- H-passivated Si(100)-2×1 surface made up of H–Si–Si–H dimers, band of the Si-H stretch of SiH bonded to three Si (2 modes per cell) at the reacting site before the step Si-H* + MoO2Cl2 → Si-MoO2Cl* + HCl, 1.2 nm² cell: PBEsol (remark: not checked against measurements) infrared intensity (per cell, field normal to the surface) 28 km/mol